Q: What does HSE06 (relaxed in HSE06) give for one Cl atom replacing one O atom in a-InGaZnO$_{4}$ cooled at a rate of 3 K ps⁻¹ (O site originally coordinated by Zn (1.99 Å) and two In (2.03 and 2.05 Å)) (remark: a learned potential made the glass; not checked against measurements; one site in one model; may include the glass's own relaxation)?
A: The Fermi level, counted upwards from the conduction band minimum, at which the ion takes two electrons and parts into a neutral O vacancy and a distant ion (charge +1) is 0.23 eV.